First-principles data

CaLaNi2C4 (Amm2) | DFT (r2SCAN) | density: 5.43 g/cm³ | cohesive energy: 6.03 eV/atom | states at Fermi level: 0.35 per eV per atom
W2CoNiSi2 (C2/m) | DFT (r2SCAN) | largest atomic moment: 0.42 μB | magnetisation: 0.08 T | size of the spin polarisation at Fermi level: 13 % | lead of parallel spins over the best other order: 0.0 meV per magnetic atom
Mn15Ga3Sb2 (I4/mmm) | DFT-PBE | calculated band gap: 0.00 eV
CsPd3TlPb4 (P6/mmm) | DFT (r2SCAN) | density: 9.01 g/cm³ | energy above competing phases: 40 meV/atom | cohesive energy: 3.18 eV/atom | states at Fermi level: 0.55 per eV per atom
Cs2ScInI6 (Fm-3m) | r2SCAN+rVV10 | density: 4.34 g/cm³ | energy above competing phases: 45 meV/atom | cohesive energy: 3.10 eV/atom
Ca3La2Os (P4/mmm) | DFT (r2SCAN) | volume: 35.7 Å³/atom
Cs2RbHgF5 (P4mm) | DFT (r2SCAN) | formation energy: -2.48 eV/atom
MoO3 (P2_1/c) | r2SCAN+rVV10 | density: 4.63 g/cm³ | energy above competing phases: -40 meV/atom | cohesive energy: 5.73 eV/atom [experiment: MoO3 (molybdite, Pnma): density = 4.72 g/cm³; MoO3 (rhombic, Pnma): cohesive energy = 5.5367 eV per atom (0 K)]
CsAgMnO3 (Pmma) | r2SCAN+U | formation energy: -1.30 eV/atom
Mg7Zr2S11 (C2/m) | r2SCAN+rVV10 | magnetic moment: 0.00 μB/atom
ThTiPO (P4/nmm) | r2SCAN+rVV10 | largest atomic moment: 0.47 μB | magnetisation: 0.00 T | size of the spin polarisation at Fermi level: 0.0 % | lead of parallel spins over the best other order: -8 meV per magnetic atom
TlCuZrSe3 (Cmcm) | DFT-PBE | magnetic moment: 0.00 μB/atom
ScCd3 (P6_3/mmc) | DFT (r2SCAN) | magnetic moment: 0.00 μB/atom
YBS3 (P2_1/c) | hybrid DFT (HSE06) | calculated least direct gap: 2.99 eV
ordered Sr0.5Ca0.5Se0.5S0.5 (P4/mmm) | vdW-DF-cx | density: 3.77 g/cm³
La2ThMnO (P4/mmm) | DFT (r2SCAN) | formation energy: -1.11 eV/atom
YMnGa (P4/nmm) | DFT (r2SCAN) | largest atomic moment: 3.85 μB | magnetisation: 0.00 T | size of the spin polarisation at Fermi level: 0.0 % | lead of parallel spins over the best other order: -210.5 meV per magnetic atom
CoO2 (Pbcn) | DFT (r2SCAN) | magnetic moment: 0.33 μB/atom
AgPbSF (P4/nmm) | r2SCAN+rVV10 | calculated band gap: 1.67 eV
Mg2HF3 (C2/m) | hybrid DFT (HSE06) | volume: 13.4 Å³/atom
PbMnF6 (R-3) | r2SCAN+U | volume: 15.4 Å³/atom
Li2CuSb (F-43m) | DFT (r2SCAN) | formation energy: -0.48 eV/atom
Ca3Ni5Ga (Imma) | DFT (r2SCAN) | density: 5.69 g/cm³ | energy above competing phases: 13 meV/atom | cohesive energy: 3.82 eV/atom | states at Fermi level: 0.38 per eV per atom
ScCo6SiP3 (P-6m2) | DFT (r2SCAN) | magnetic moment: 0.00 μB/atom